compound, symmetry, system, method, remark, result, observed
MnCoPdNi, Pmm2, (010) in-plane biaxial strain of +1%, DFT (PBEsol), -, magnetic moment 1.54 μB/atom, -
Sr2ZnMoO6, Fm-3m, (110) in-plane biaxial strain of +1.5%, DFT (PBEsol), -, "energy relative to the unstrained cell 4.080 meV/atom; mean in-plane stress, positive in tension 3.667 GPa", -
CuIn, Pm-3m, -, DFT (PBEsol), -, density of states within about 0.2 eV of the Fermi level 0.392 states/eV per atom; energy relative to the P3m1 structure -82.14 meV/atom, -
Sn3S4Se2, P-3m1, -, DFT (PBEsol), -, electron effective mass 0.34 m_e, -
Cu2InScO4, P312, -, DFT (PBEsol), -, formation energy -1.74 eV/atom, -
InGa5As2N8, P-42m, -, DFT (PBEsol), -, density of states within about 0.4 eV of the Fermi level 0.152 states/eV per atom, -
CuCdS2, C2/m, -, PET-OMAD-S (machine-learned potential), -, bulk modulus 57 GPa, -
TaNbSSe3, P3m1, +1.5% biaxial strain in the (0001) plane, PBE+rVV10L, -, theoretical band gap 0.00 eV, -
caesium lead triiodide, I4/mcm, +1.2% axial strain in the [100] direction, rSCAN, -, hole mass (harmonic mean over directions) 0.206 m_e, -
MnFe2Ni3, Pmmm, -, DFT (r2SCAN), -, magnetic moment 1.80 μB/atom, -
CuAl5, P-3m1, "-4.5% uniaxial deformation along [0001], cell otherwise fixed", MACE-MPA-0 (machine-learned potential), without LO-TO splitting, highest zone-center phonon 329 cm-1, -
D022 niobium trialuminide, -, -, DFT (PBEsol), -, volume 15.6 Å³/atom, -
Al2InGaO6, P-3m1, -, MACE-MPA-0+D3(BJ) (machine-learned potential), -, volume 10.3 Å³/atom, -
MnNiO2, P3m1, -, DFT (PBE), doubtful, density of states within about 0.4 eV of the Fermi level 0.763 states/eV per atom; spin polarisation near the Fermi level -13.23 %, -
Hf2SnSiO8, I-4m2, -, DFT (PBE), -, bulk modulus 197 GPa, -
SnSi9C2, Cm, "-3% uniaxial deformation along [010], cell otherwise fixed", PET-OMat-S (machine-learned potential), -, "energy relative to the unstrained cell 8.046 meV/atom; uniaxial stress, positive in tension -4.941 GPa", -
RhCo, Fd-3m, -, SevenNet-l3i5 (machine-learned potential), -, transverse speed of sound in a polycrystal 2.778 km/s; elastic Debye temperature 396.8 K, -
TlAlSb2, P-4m2, -, hybrid DFT (HSE06), -, theoretical smallest direct gap 0.164 eV, -
cubic zinc monoselenide, -, (001) in-plane biaxial strain of +2%, DFT (PBEsol), doubtful, mean electronic relative permittivity 7.505; long-wavelength refractive index (mean over directions) 2.740, "unstrained ZnSe (F-43m): electronic permittivity 5.7, refractive index 2.62"
Ni3GeS4O, P-6m2, -, CHGNet 0.3.0 (machine-learned potential), -, lowest optical phonon at the zone centre (negative if imaginary) 50.11 cm⁻¹, -
NiTiF6, Fm-3m, -, WC, -, largest spin moment on one atom 1.730 μB, -
SnWO5, I4mm, -, MACE-MPA-0 (machine-learned potential), -, lowest optical phonon at the zone centre (negative if imaginary) -154.2 cm⁻¹, -
SnSiO3, -, sheet, DFT (PBEsol), -, electron affinity 1.91 eV, -
LaYAl2O6, P4/mmm, -1.5% biaxial strain in the (001) plane, DFT (PBE), -, strain normal to the (001) plane 1.065 %, -
HfZr2SiO8, I-4, at 20 GPa, DFT (PBE), -, change in volume -7.699 %, -
CdZnSSe, P3m1, +3% biaxial (11-20) strain at constant perpendicular cell length, DFT (PBE), -, electron effective mass 0.08 m_e, -
Ge3C, P63mc, -, GFN1-xTB (tight binding), -, shear modulus (Hill average) 33.60 GPa; Young's modulus (Hill average) 89.99 GPa; elastic constant C11 125.5 GPa; elastic constant C12 80.65 GPa; elastic constant C13 58.14 GPa; elastic constant C33 201.3 GPa, -
Fe2CuNi, R-3m, -, SevenNet-0 (machine-learned potential), -, lowest optical phonon at the zone centre (negative if imaginary) 65.48 cm⁻¹, -
PtPdSi, F-43m, -, DFT (PBEsol), -, volume 15.1 Å³/atom, -
PbCdSSe, R3m, (0001) in-plane biaxial strain of -1.5%, PBE0, -, theoretical smallest direct gap 2.558 eV, -
SrGa2P2, P63/mmc, -, PET-OMAD-S (machine-learned potential), -, volume 21.8 Å³/atom, -
Zn2SSe, P-4m2, -, GW (G₀W₀@PBE), -, theoretical smallest direct gap 2.533 eV, -